Calculated properties

Within DFT-LDA, Ca₂In intermetallic in Cmcm (at a pressure of 3 GPa) is found to have a calculated VBM–CBM gap of 0.00 eV.

Within HSE, O2 Si1 in Ia3̄d ((111) biaxial strain, ε = -1.5%) is found to have a calculated VBM–CBM gap of 7.44 eV. In experiments on unstrained O2 Si1 (α-quartz, P3121), the band gap is 8.9 eV.

C8H6S2 in P21/c (+3.6% shear strain between [001] and [010]) was studied in rVV10, where its calculated VBM–CBM gap equals 2.35 eV.

O10 S1 Se1 Sn2 in C2 was studied in HSE, where its calculated VBM–CBM gap equals 4.27 eV.

Within HSE, the tantalum selenide TaSe₂ in P2₁/c (remark: doubtful) is found to have a calculated VBM–CBM gap of 0.37 eV. When TaSe2 (2H, P63/mmc) is measured, the band gap is 0 eV (a metal, no gap).

Within HISS, Fe₃Co₄Sn₂ intermetallic in P3̄m1 (constrained to the Fe₃Co₄Ge₂ lattice) is found to have a calculated VBM–CBM gap of 0.00 eV.

the copper vanadium selenide Cu₃VSe₄ in Pmn2₁ was studied in HSE12s, where its calculated VBM–CBM gap equals 0.87 eV.

Re1 S2 Te2 W1 in Cm was studied in HSE06+D3(BJ), where its calculated VBM–CBM gap equals 0.00 eV.

the magnesium cadmium titanium nitride Mg₃CdTi₄N₈ in P1 was studied in HSE, where its calculated VBM–CBM gap equals 3.22 eV.

the rubidium rhodium hydride Rb₃RhH₆ in Fm3̄m (at a pressure of 3 GPa) was studied in TPSS, where its calculated VBM–CBM gap equals 3.46 eV.

Within r2SCANh, ordered In₀.₅Ga₀.₅P in P3m1 is found to have a calculated VBM–CBM gap of 1.41 eV. In the lab, In0.5Ga0.5P (alloy, F-43m) shows a band gap of 1.9 eV (298 K, direct, random alloy (disordered Ga/In)).

At2 Cl2 Cs2 Sn1 in I4/mmm (at a pressure of 0.5 GPa) was studied in HSE, where its calculated VBM–CBM gap equals 2.04 eV.

Within HSE06@PBE, Ge1 Si5 in P3̄m1 is found to have a calculated VBM–CBM gap of 0.92 eV.

Within HSE, BaSrAgBi in F-43m (-2% biaxial strain in the (111) plane) (remark: doubtful: the gap is so narrow that the bands may be crossed or inverted) is found to have a calculated VBM–CBM gap of 0.04 eV.

Within HSE, Al2 S1 Se2 in Immm is found to have a calculated VBM–CBM gap of 0.86 eV.

the tungsten tin telluride WSnTe₄ in Cm was studied in HSE12+SOC, where its calculated VBM–CBM gap equals 0.00 eV.